Simulation summary

* one tungsten adatom on a 1×1 commensurate niobium overlayer two atomic layers thick on Mo(110): transition-state theory on RPBE with r²SCAN+rVV10's prefactor (remark: not checked against measurements; the added element's arrangement is assumed) jump rate per path along the easiest diffusion direction at 25 °C 580000 s⁻¹, jump rate per path along the easiest diffusion direction at 100 °C 1.1e+07 s⁻¹, jump rate per path along the easiest diffusion direction at 250 °C 3.3e+08 s⁻¹, jump rate per path along the easiest diffusion direction at 400 °C 2.2e+09 s⁻¹